Computed values

| formula | symmetry | system | method | surface energy [J/m2] |
|---|---|---|---|---|
| scandium(III) sulfide (Sc2S3) | #70 | (010) facet, t_film = 5.1 Å | GGA-PBEsol | 0.5 |
| Ga3Al2Sb5 | #5 | (100) facet, t_film = 4.8 Å | GGA-PBEsol | 0.8 |